Simulation summary

1. wurtzite-structure GaN containing 8.33 at.% magnesium and 8.33 at.% tin relative to total cations, fully relaxed Ga40Mg4Sn4N48 supercell, one special quasi-random structure: HSE06 (remark: not checked against measurements) open-circuit LA velocity along c, v_L^D 7.80 km s⁻¹
2. wurtzite-structure GaN containing 4.17 at.% calcium and 2.08 at.% tantalum relative to total cations, fully relaxed Ga45Ca2TaN48 supercell, one special quasi-random structure: r2SCAN (remark: not checked against measurements) open-circuit LA velocity along c, v_L^D 7.71 km s⁻¹
3. wurtzite Al0.75Sc0.25N doped with 8.33% B on the cation sites, (0001) film, in-plane biaxial strain -1%, a single quasi-random Al32Sc12B4N48 configuration: PBEsol (remark: not checked against measurements) open-circuit LA velocity along c, v_L^D 9.20 km s⁻¹
4. wurtzite Al0.75Sc0.25N doped with 2.08% B on the cation sites, fully relaxed Al35Sc12BN48 supercell, one special quasi-random structure: LDA open-circuit LA velocity along c, v_L^D 9.11 km s⁻¹
5. wurtzite AlN:B with 8.33% cation substitution and B columns running along the c axis, Al44B4N48 supercell, zero stress: r²SCAN+rVV10 open-circuit LA velocity along c, v_L^D 11.25 km s⁻¹
6. wurtzite GaN doped with 33.3% La on the cation sites, (0001) film, in-plane biaxial strain 0%, a single quasi-random Ga32La16N48 configuration: r2SCAN (remark: not checked against measurements) open-circuit LA velocity along c, v_L^D 5.86 km s⁻¹
7. wurtzite-structure AlN containing 16.7 at.% magnesium and 16.7 at.% tin relative to total cations, fully relaxed Al32Mg8Sn8N48 supercell, one special quasi-random structure: PBEsol open-circuit LA velocity along c, v_L^D 8.82 km s⁻¹
8. wurtzite-structure AlN containing 8.33 at.% zinc and 8.33 at.% silicon relative to total cations, (0001) film, in-plane biaxial strain +1%, a single quasi-random Al40Zn4Si4N48 configuration: PBEsol (remark: not checked against measurements) open-circuit LA velocity along c, v_L^D 10.11 km s⁻¹
9. wurtzite ZnO with hafnium substituted on 2.08% of cation sites and a compensating cation-vacancy concentration of 2.08% of cation sites, fully relaxed Zn46HfO48 supercell, one special quasi-random structure: r²SCAN+rVV10 (remark: not checked against measurements) open-circuit LA velocity along c, v_L^D 6.05 km s⁻¹
10. wurtzite Al0.83Sc0.17N doped with 16.7% Ga on the cation sites, fully relaxed Al32Sc8Ga8N48 supercell, one special quasi-random structure: PBEsol open-circuit LA velocity along c, v_L^D 8.99 km s⁻¹
11. wurtzite ZnO with Ca on 8.33% of the cation sites, (0001) film at -1% biaxial strain, one quasi-random Zn44Ca4O48 cell: r2SCAN (remark: not checked against measurements) open-circuit LA velocity along c, v_L^D 6.42 km s⁻¹
12. w-Al0.67Sc0.33N with Zn at 6.25% of the metal sites and charge-balancing vacancies at 2.08% of the N sites, fully relaxed Al29Sc16Zn3N47 supercell, one special quasi-random structure: LDA open-circuit LA velocity along c, v_L^D 8.20 km s⁻¹
13. wurtzite-structure Al0.75Sc0.25N containing 8.33 at.% zinc and 8.33 at.% silicon relative to total cations, fully relaxed Al28Sc12Si4Zn4N48 supercell, one special quasi-random structure: LDA open-circuit LA velocity along c, v_L^D 8.82 km s⁻¹
14. hexagonal wurtzite AlN with a cation-site Hf fraction of 8.33% and an anion-site C fraction of 8.33%, fully relaxed Al44Hf4C4N44 supercell, one special quasi-random structure: HSE06 open-circuit LA velocity along c, v_L^D 9.59 km s⁻¹
15. wurtzite GaN with B on 8.33% of the cation sites, (0001) film at -2% biaxial strain, one quasi-random Ga44B4N48 cell: LDA (remark: not checked against measurements) open-circuit LA velocity along c, v_L^D 8.55 km s⁻¹
16. wurtzite-structure AlN containing 8.33 at.% calcium and 8.33 at.% silicon relative to total cations, (0001) film, in-plane biaxial strain +3%, a single quasi-random Al40Ca4Si4N48 configuration: PBEsol (remark: not checked against measurements) open-circuit LA velocity along c, v_L^D 9.55 km s⁻¹
17. wurtzite-structure GaN containing 4.17 at.% magnesium and 4.17 at.% hafnium relative to total cations, fully relaxed Ga44Mg2Hf2N48 supercell, one special quasi-random structure: LDA (remark: not checked against measurements) open-circuit LA velocity along c, v_L^D 7.70 km s⁻¹
18. w-AlN with Mg at 12.5% of the metal sites and charge-balancing vacancies at 4.17% of the N sites, fully relaxed Al42Mg6N46 supercell, one special quasi-random structure: HSE06 open-circuit LA velocity along c, v_L^D 10.35 km s⁻¹
19. wurtzite GaN with Li on 12.5% of the cation sites and Si on 25% of the cation sites, stress-free, one quasi-random Ga30Si12Li6N48 cell: LDA (remark: not checked against measurements) open-circuit LA velocity along c, v_L^D 8.57 km s⁻¹
20. wurtzite Al0.67Sc0.33N doped with 12.5% Y on the cation sites, fully relaxed Al26Sc16Y6N48 supercell, one special quasi-random structure: HSE06 open-circuit LA velocity along c, v_L^D 8.07 km s⁻¹
21. wurtzite-structure AlN containing 4.17 at.% strontium and 4.17 at.% germanium relative to total cations, fully relaxed Al44Sr2Ge2N48 supercell, one special quasi-random structure: r2SCAN open-circuit LA velocity along c, v_L^D 10.41 km s⁻¹
22. wurtzite-structure GaN containing 25 at.% magnesium and 25 at.% hafnium relative to total cations, fully relaxed Ga24Mg12Hf12N48 supercell, one special quasi-random structure: PBEsol (remark: not checked against measurements) open-circuit LA velocity along c, v_L^D 5.66 km s⁻¹
23. wurtzite GaN with Sc on 50% of the cation sites, stress-free, one quasi-random Ga24Sc24N48 cell: LDA (remark: not checked against measurements) open-circuit LA velocity along c, v_L^D 6.46 km s⁻¹
24. wurtzite-type GaN, film orientation (0001), biaxial strain ε = +3%: r2SCAN (remark: not checked against measurements) open-circuit LA velocity along c, v_L^D 7.76 km s⁻¹